- Co3AuSn2, (10-10)-oriented film, ≈11-Å-thick layer with the outermost Sn substituted by In, indices in the ordered crystal's lattice basis: DFT-HSE06 (remark: doubtful) E_vac − EF 4.24 eV
- Au3SnSb2 (No. 139), (100) slab, film 6.0 angstroms in thickness: DFT-r2SCAN mean distance to the closest neighbouring atom 2.761 Å, distance between the top and bottom atomic planes of the slab 3.998 Å, shortest interatomic distance 2.737 Å
- HfVF6 (No. 225), titanium at the vanadium position (Ti_V), 1/4 substitution: DD-PBE0 (remark: doubtful: the run may have ended in a false, metastable or unconverged electronic or spin state) computed width of the largest electronic gap close to EF 4.129 eV, computed occupied-unoccupied gap 4.129 eV, total magnetic moment per cell 7 μB
- Ga4Al2BP7 (No. 160), neutral boron antisite on the phosphorus site (B_P) (site 1 of 7), pure-element reservoirs, 56-atom supercell: PET-OMat-S (machine-learned potential) defect formation energy 2.46 eV
- YRh2Zn4 (P42/mnm): BEEF-vdW (remark: doubtful: it includes the strain energy of another functional's geometry) ΔEf -0.45 eV per atom
- Pb5CdS6 (P-3m1), (10-10) surface, 3.6 Å film: DFT-PBEsol surface energy γ 0.48 J m-2
- Y2RhSi2 (C2/m), (010) surface, 4.2 Å film: DFT-PBEsol surface energy γ 1.77 J m-2
- BiAlTe3 (No. 11), (001) slab, film 21.4 angstroms in thickness: DFT-HSE06 mean distance to the closest neighbouring atom 2.741 Å, distance between the top and bottom atomic planes of the slab 19.59 Å, shortest interatomic distance 2.543 Å